O bulk diffusion in Mo (bcc)
functional: DFT (PBEsol)
remark: the same calculation in r2SCAN missed its lab check
excess energy of O on a substitutional site over the most favorable O configuration there: 0.28 eV